First-principles data

## MgSc₃Ag₄ (No. 229)
GGA-PBEsol results
remark: doubtful: it includes the strain energy of another functional's geometry
mixing energy relative to ScAg and MgAg in the Pm-3m structure: 22.29 meV atom⁻¹